r2SCAN+rVV10 run on pristine (-111) facet of m-ZrO2, I atom (bonded to Zr of the surface; accepting an H bond from O) of reacted HI (split into I (on Zr) and H (on O)), surface coverage 0.75 nm⁻² (remark: other products may be lower) finished: I(adsorbate)-Zr(surface) bond distance = 3.00 Å, accepted H-bond length (H···acceptor, O donor) = 2.89 Å, height h above the top non-H atom of the adsorbate-free slab = 1.4 Å